At the PBEsol level, CaHgZnS3 (P3m1) shows a volume of 25 Å³ per atom.